Compound	Symmetry	System	Method	Remark	Result
NbS	P-6m2	-	DFT-PBEsol	without LO-TO splitting	highest phonon wavenumber at q = 0 (without LO–TO splitting) 375 1/cm
Sn3NO4F3	R3	-	DFT-PBEsol	-	electron band mass 1.89 mₑ
KNaS	P63/mmc	-	DFT-HSE06	-	theoretical density 2.010 g/cc; average distance from each atom to its closest neighbor 2.942 Å; lattice parameter a 4.708 Å; c lattice constant 8.102 Å; average of the 3 shortest interatomic distances from the Na site 2.718 Å
NbCo2Ni	P4/mmm	-	r2SCAN+rVV10	-	ΔE_f -0.12 eV atom⁻¹
SrPtAgGe2	I-4m2	-	DFT-r2SCAN	-	calculated energy gap 0.00 eV
MgTaPt2	P4/mmm	-	DFT-PBEsol	without LO-TO splitting	highest phonon wavenumber at q = 0 (without LO–TO splitting) 296 1/cm
TiNiCo5	P4/mmm	-	DFT-r2SCAN	doubtful	volume 12.3 Å3/atom
Ta2NbWC3	R3m	-	HISS+SOC	-	calculated energy gap 0.00 eV
Sn3Ge3Se2Te4	Cm	at 3 GPa	DFT-HSE06	-	calculated E_g (direct) 0.410 eV
ordered SrNiRuSi1.5Ge0.5	C2	-1.5% biaxial strain in the (001) plane	PET-OMat-S (machine-learned potential)	without LO-TO splitting	highest phonon wavenumber at q = 0 (without LO–TO splitting) 407 1/cm
Pb3MgSe4	R-3m	-	LC-ωPBE	-	calculated E_g (direct) 5.518 eV
WCo4Al3	I4/mmm	on the lattice of WRu4Al3	DFT-r2SCAN	-	minimum optical phonon frequency ω_min at the Γ point (imaginary modes negative) 150.7 1/cm
ordered Hf0.5Zr0.5TaGe	I4mm	+1% uniaxial strain along [110], other dimensions held	DFT-HSE06	-	calculated energy gap 0.00 eV
CuPt-type GaAs0.5Sb0.5	-	-	SG4	-	volume 25.5 Å3/atom
ordered Hg0.2Zn0.8S	I-4m2	-	PET-MAD-S 1.6+D3(BJ) (machine-learned potential)	without LO-TO splitting	highest phonon wavenumber at q = 0 (without LO–TO splitting) 324 1/cm
HfFe5	Cmmm	-	DFT-r2SCAN	-	density of states N(E) averaged over approximately E_F ± 0.2 eV 0.723 states/eV per atom; spin polarisation near the Fermi level -46.66 %; maximum site-projected spin moment 2.734 μ_B
Al3GaN4	Amm2	-	DFT-HSE06	-	ΔE_f -1.23 eV atom⁻¹
TaNO	I41md	-1.5% biaxial strain in the (001) plane	DFT-r2SCAN	-	(001) out-of-plane strain 2.210 %
CaCuZn2	R3m	-	DFT-r2SCAN	-	basal-plane resistivity due to electron-phonon scattering at room temperature 8.698 uOhm cm; c-axis electron-phonon resistivity at room temperature 35.58 uOhm cm; electron-phonon coupling parameter 0.481; mean free path l_e of conduction electrons at room temperature 9.340 nm
Sr2CaPd3Si6	C2/m	-	DFT-r2SCAN	-	average of the 6 shortest interatomic distances from the Pd site 2.474 Å
ordered Ga0.5Al0.5As0.75Sb0.25	Cmm2	+2% uniaxial strain along [010]	MN15	-	calculated energy gap 2.24 eV
ScMgAl	Imma	-	DFT-HSE06	-	bulk modulus K 68 GPa
Ag3InSnBi	R3	-	RPA@r2SCAN	-	ΔE_f 0.08 eV atom⁻¹
dehydroxylated pyrophyllite (Al2Si4O11)	-	-	rVV10	-	minimum optical phonon frequency ω_min at the Γ point (imaginary modes negative) 72.28 1/cm
Zn3Se2Te	Imm2	-	DFT-r2SCAN	-	direction-averaged hole mass m_h (harmonic mean) 0.269 mₑ
La4Pd2Zn2BC	I4/mmm	+1.2% uniaxial strain along [100]	DFT-r2SCAN	-	density of states N(E) averaged over approximately E_F ± 0.2 eV 0.582 states/eV per atom; strain energy 0.550 meV/atom; uniaxial stress (tension positive) 0.619 GPa
GaSeBr	P21/m	-	SevenNet-0+D3(BJ) (machine-learned potential)	doubtful: it relaxed to a cell whose proportions differ from the given one's by over 8%	volume 28.0 Å3/atom
ordered CuGaTe0.5S1.5	C2	-	DFT-PBEsol	-	ΔE_f -0.49 eV atom⁻¹
PdAu3Zn4	P4/mmm	-	WC	-	density of states N(E) averaged over approximately E_F ± 0.2 eV 0.267 states/eV per atom
TiTaCSe2	P3m1	-	rev-vdW-DF2	-	ΔE_f -0.92 eV atom⁻¹
K2TlAsCl6	R3	+1.6% biaxial strain in the (11-20) plane	MACE-MPA-0 (machine-learned potential)	-	minimum optical phonon frequency ω_min at the Γ point (imaginary modes negative) 30.99 1/cm
KLuSe2	P-3m1	-	optB88-vdW	-	volume 28.2 Å3/atom